Calculated properties

With LDA, we obtain for lead dioxide (PbO₂) (I4₁/amd, No. 141) ((100) in-plane biaxial strain of -1.5%) an electronic density of states near the Fermi level (within about 0.2 eV) of 0.311 states/eV per atom, a strain-induced change in total energy of 4.855 meV per atom and a mean biaxial stress (tension positive) of -3.563 GPa.
Calculations on MgLaNS (R3m) with PBEsol yield an electron effective mass of 0.62 m₀.
With PBEsol, we obtain for MgZn₅S₃Se₃ (P3m1, No. 156) (remark: without LO-TO splitting) a highest-frequency Γ mode without LO–TO splitting of 379 cm-1.
With r2SCAN, we obtain for AcGaF₆ (R-3m, No. 166) (at 8 GPa) (remark: without LO-TO splitting) a highest-frequency Γ mode without LO–TO splitting of 629 cm-1.
With r2SCAN, we obtain for ordered Mg₀.₂Hg₀.₆Zn₀.₂Te (R3m, No. 160) (uniaxially strained by -1.2% along [11-20]) a lowest optical phonon frequency at Γ (imaginary shown as negative) of 16.39 cm-1.
With PBEsol, we obtain for PtNiAl₂ (I-4m2, No. 119) an electronic density of states near the Fermi level (within about 0.2 eV) of 0.242 states/eV per atom, a Fermi-surface average of v_F of 7.631 10⁵ m/s, a G_Hill of 52.88 GPa, a polycrystalline Young's modulus (Hill) of 144.9 GPa, an elastic modulus C11 of 238.9 GPa and an elastic modulus C12 of 218.4 GPa.
With PBEsol, we obtain for ordered Sc₀.₇₅Ga₀.₂₅N (Cmmm, No. 65) (remark: without LO-TO splitting) a highest-frequency Γ mode without LO–TO splitting of 664 cm-1.
Calculations on Ru₂Ga₃ (I4/mmm, No. 139) (uniaxially strained by +1.5% along [100]) with r²SCAN+D3(BJ)-ATM+SOC yield a V/N of 14 A^3/atom.
With r2SCAN, we obtain for ordered Ga₀.₅Al₀.₅P₀.₅Sb₀.₅ (Pmm2, No. 25) a lowest optical phonon frequency at Γ (imaginary shown as negative) of 83.65 cm-1, a directionally averaged lattice thermal conductivity κ_L at 300 K of 30.56 W m-1 K-1 and a κ_l,avg (300 K, no isotope scattering) of 31.47 W m-1 K-1.
Calculations on ordered Mg₀.₂₅Hg₀.₇₅Se₀.₂₅Te₀.₅S₀.₂₅ (Pm, No. 6) with PET-OMat-S (machine-learned potential) (remark: without LO-TO splitting) yield a highest-frequency Γ mode without LO–TO splitting of 324 cm-1.
With AM05, we obtain for TaV2Ir3Rh3Zn3 (Imm2) an electronic density of states near the Fermi level (within about 0.4 eV) of 0.599 states/eV per atom.
When unstrained GaN (P63mc) is measured, the band gap is 3.39 eV (bulk). Calculations on wurtzite gallium nitride ((10-10) in-plane biaxial strain of +1%) with PBE0 yield a computed energy band gap of 3.7 eV.
Calculations on SrZn₂Ge₂ (P-3m1, No. 164) with r²SCAN+D3(BJ) yield an electronic density of states near the Fermi level (within about 0.2 eV) of 0.476 states/eV per atom.
With TM, we obtain for LaZr₂Ir₂ (I4/mmm, No. 139) an electronic density of states near the Fermi level (within about 0.2 eV) of 0.766 states/eV per atom.
Calculations on VPd₂Au (P4/mmm, No. 123) (uniaxially strained by -0.75% along [100]) with TM yield a V/N of 15 A^3/atom.
Calculations on Ba₃FeBi₂O₉ (P-3m1, No. 164) (shear strain of +4.5% between the [11-20] and [1-100] directions) with HSE06 yield a computed energy band gap of 0.0 eV.
With r2SCAN, we obtain for Cs2K2Cu3Ag (Pmm2) a mass density of 3.594 g/cc, an average nearest-neighbor distance ⟨d_NN⟩ of 2.931 Å, a unit cell dimension a of 4.619 Å, a b of 5.124 Å, a mean Cs–neighbor distance (2 nearest neighbors) of 3.529 Å and a mean K–neighbor distance (2 nearest neighbors) of 3.255 Å.
With PBEsol, we obtain for ScZrAuZn (P4mm, No. 99) a Debye temperature derived from elastic moduli of 228.0 K.
With PBEsol, we obtain for YNiInSi₂ (I-4m2, No. 119) (remark: without LO-TO splitting) a highest-frequency Γ mode without LO–TO splitting of 467 cm-1.
With r2SCAN, we obtain for ZnSc2InN (P4/mmm) an electronic density of states near the Fermi level (within about 0.2 eV) of 0.307 states/eV per atom, an in-plane Drude plasma frequency of 3.101 eV, a product of resistivity and electron mean free path, averaged over directions of 28.21 10⁻¹⁶ Ω m² and a resistivity–mean free path product in the basal plane of 26.11 10⁻¹⁶ Ω m².
Calculations on SnSi₄Ge₂C (Cm, No. 8) ((001) in-plane biaxial strain of -4.5%) with PBEsol (remark: doubtful) yield a lowest optical phonon frequency at Γ (imaginary shown as negative) of 48.38 cm-1.
With PBEsol, we obtain for Au₄Al₂Sn₃BiSb₂ (I-42m, No. 121) a lowest optical phonon frequency at Γ (imaginary shown as negative) of 39.67 cm-1.
With HSEsol, we obtain for NaGaO2 (I-42d) a computed energy band gap of 4.4 eV.
With PBEsol, we obtain for In₂Ga₃BP₆ (Pmm2, No. 25) a heat of formation of -0.2 eV atom⁻¹.